Calculated properties

formula; case; functional; remark; result
Al(111) with a terrace Br density of 3.6 per nm²; etch step *AlBr + *Br → AlBr2(g) (the Al is an adatom, and takes Br from the terrace), 1.10 nm² slab cell; r2SCAN+rVV10; "another form of the site takes a further ligand with no barrier; the open-shell product is less sure"; zero-point correction to the reaction energy (to the separated products) -0.01 eV
otherwise clean 2×2 adatom reconstruction of Si(111); reaction Cl* + H* → HCl(g) (recombinative desorption) at an adatom and the nearest rest atom (Si-Cl and Si-H), in-plane supercell area 1.54 nm²; r2SCAN+rVV10; -; zero-point correction to the reaction energy (to the separated products) -0.09 eV
low-cristobalite SiO2(101) with 4.9 single silanol groups per square nanometre; "reaction O-SiMe2(NMe2)* + OH → O-SiMe(NMe2)(OH)* + Me (ligand's substitution by a radical; following O-H* + SiMe2(NMe2)2 → O-SiMe2(NMe2)* + HNMe2; the grafted Si is bonded to one O of the surface), in-plane supercell area 1.63 nm²"; r2SCAN+rVV10; -; zero-point correction to the reaction energy (from the separated reactants to the separated products) -0.01 eV
otherwise H-covered Si(001)-2×1; "reaction SiH3* + H* → SiH2* + H2(g) (elimination from an adsorbed fragment; the group's H leaves with the other site's H) at the two atoms of one dimer (Ge-SiH3 and Ge-H), 2.36 nm² cell"; r2SCAN+rVV10; the path's product lies well above the lowest; zero-point correction to the reaction energy (to the separated products) -0.18 eV
amorphous phase of Si2N2O; reaction Si-N + HBr → Si-Br + H-N of one molecule with one Si-N bond, one site chosen for a low TS energy: bond length 1.72 Å, Si under attack bound to 1 O and 3 N, departing N bound to 3 Si at 87° and 122° from the bond; r2SCAN+rVV10; "a learned potential made the glass; the attacked bond doesn't fully break"; zero-point correction to the reaction energy (from the free gas and the empty glass) 0.16 eV
Mo(110), with half a layer of O in threefold hollows (2×1); "reaction Si2Cl6 → SiCl3* + SiCl3* (dissociative adsorption; SiCl3 = trichlorosilyl), 1.12 nm² cell"; r2SCAN+rVV10; -; zero-point correction to the reaction energy (from the separated reactants to the product) 0.05 eV
fluorinated rutile SnO2(110), with 4.7 terminal F and 4.7 bridging F per nm²; etch step *SnF + *O + HF(g) + HF(g) → *SnF-F + *O-H + HF(g) (HF splitting its H-F bond over SnF and O, with a second HF as the proton's relay), 1.29 nm² cell; r2SCAN+rVV10; "other bonds change too; sensitive to the slab's thickness; the product isn't quite the equation's"; zero-point correction to the reaction energy (from the separated reactants to the separated products) 0.14 eV
amorphous phase of Hf2Si2O5N2; reaction Hf-O + HF → Hf-F + H-O of one molecule with one Hf-O bond, scissile bond of 1.96 Å chosen to give a low-energy product, attacked Hf center 6-fold coordinated by O, departing O 2-fold by Hf with a bond angle of 147°; r2SCAN+rVV10; "a learned potential made the glass; other bonds change too; the molecule splits at another bond first; the attacked bond doesn't fully break"; zero-point correction to the reaction energy (from the free gas and the empty glass) 0.09 eV
W(110) with a terrace F density of 8.0 per nm²; etch step *WO2F + *F → WO2F2(g) (the W is an adatom, and takes F from the terrace), 1.13 nm² slab cell; r2SCAN+rVV10; -; zero-point correction to the reaction energy (to the separated products) -0.01 eV
unpassivated, adsorbate-free Si(001) surface, 2×1; reaction P (adatom) + Si (top layer) → P (top layer) + Si (adatom) (an adatom's exchange into the top layer), in-plane supercell area 2.36 nm²; r2SCAN+rVV10; "a bare dimer is flat rather than buckled in some state; the path was followed in a higher electronic state"; zero-point correction to the reaction energy -0.01 eV
hydroxylated tetragonal SrTiO3(001), SrO-ended, with 3.3 OH that bridge two Sr and 3.3 lattice OH per nm²; etch step *Sr + *OH + HF(g) → *Sr-F + H2O(g) (HF turning OH into H2O, with its F going to Sr), 1.21 nm² slab cell; r2SCAN+rVV10; the surface is metastable, as it has a lower form; zero-point correction to the reaction energy (from the separated reactants to the separated products) 0.01 eV
hydroxylated monoclinic ZrO2(-111) with 4.5×10¹⁴ cm⁻² bridging OH groups; "reaction O-H* + O-Hf(NMe2)3* → (O)2Hf(NMe2)2* + HNMe2 (later ligand exchange; following O-H* + Hf(NMe2)4 → O-Hf(NMe2)3* + HNMe2; the grafted Hf is bonded to two O of the surface), in-plane supercell area 1.33 nm²"; r2SCAN+rVV10; may be largely strain; zero-point correction to the reaction energy (to the separated products) 0.05 eV